Q: What does SCAN give for C8H6S2 in P21/c ([001] axis strained by +1.5%, remaining dimensions unchanged)?
A: The electron effective mass is 2.95 m_e.

Q: What does r2SCAN give for Li2Si3O7 in Pbcm (+0.8% uniaxial strain along [100])?
A: The electron effective mass is 0.55 m_e.

Q: What does GLLB-SC give for Hg2Zn4S3Se3 in P3m1?
A: The electron effective mass is 0.10 m_e.

Task: estimate the HSE06+D3 result for C2ZnN2 in I-42d (using the C2HgN2 cell parameters).
Answer: electron effective mass 3.38 m_e